First-principles data

mBJ run on GeC (germanium carbide) (R-3m, rhombohedral), -1.5% biaxial strain parallel to (0001) finished: computed smallest valence-to-conduction band gap at the same k-point = 2.713 eV
HSE06 run on AgZnInSe3 (Cm, monoclinic), with the lattice vectors of AgCdInSe3 finished: computed smallest valence-to-conduction band gap at the same k-point = 0.812 eV